NiAg2In (space group P3m1) by RPBE -> average volume per atom 18.3 Å^3/atom